compound  theory  remark  result
YSi<sub>2</sub> (001) [I4<sub>1</sub>/amd] contact to Ba<sub>2</sub>NF (10-14) [R-3m]  r2SCAN+rVV10 with HSE06 band edges  this method failed a lab check: a barrier's change between two metals on one substrate  electron barrier 0.15 eV; hole barrier 1.68 eV
I-42d MgGeP2(110) on I-42d CuGaSe2(110)  r2SCAN+rVV10 with HSE06 band edges  not checked against measurements  valence offset (film less substrate) -0.36 eV; conduction offset (film less substrate) 0.36 eV
ZrZn/CdSe (000-1) metal-semiconductor junction  r2SCAN  -  interface energy -0.24 J/m²
monolayer WSe<sub>2</sub> on a 1T-TaSe<sub>2</sub> electrode  r2SCAN+rVV10  -  unrelaxed work of separation 0.301 J/m²; spacing 3.426 Å; work function of the contact 4.836 eV
Sc<sub>4</sub>C<sub>3</sub> (110) [I-43d]/BaTiO<sub>3</sub> (110) [P4mm] interface  r2SCAN+rVV10  -  work of separation 2.16 J/m²; shortest distance across 2.08 Å; interface dipole 0.03 eV
Ba (110) on MgSiN<sub>2</sub> (100)  r2SCAN+rVV10 with HSE06 band edges  -  electron barrier 2.59 eV
F-43m GaSb(110) on Fm-3m MgO(100)  r2SCAN+rVV10  -  work of separation 0.27 J/m²; shortest distance across 3.26 Å; interface dipole 0.10 eV
ErSi/3C-SiC (100) metal-semiconductor junction  r2SCAN  -  interface energy 1.94 J/m²